When a H interstitial defect in hexagonal Ru (space group P6_3/mmc) (under 1 bar of H2, if no compound forms) is calculated with PBEsol on rescaled r2SCAN geometries, the base-10 logarithm of the solid solubility of hydrogen at 100 °C in atoms per matrix atom is -4.8, the base-10 logarithm of the solid solubility of hydrogen at 400 °C in atoms per matrix atom is -4.2 and the base-10 logarithm of the solid solubility of hydrogen at 800 °C in atoms per matrix atom is -3.9.